Simulation summary

Formula & Space group & System & Method & Remark & ²⁹Si isotropic hyperfine coupling constant [MHz] & ²⁹Si dipolar hyperfine coupling T (A∥ = a$_{iso}$ + 2T) [MHz] \\
\hline
diamond cubic Si & Fd-3m, no. 227 & Ni on a lattice site, charge -2, spin 1, about C3v symmetry, nucleus: Si with 4 Si at 2.36 to 2.37 Å, 3.8 Å from the atom with the most spin, mean of 6 alike & r2SCAN on HSE06 geometries & the isotropic part lacks core polarization & -16.2 & -1.70 \\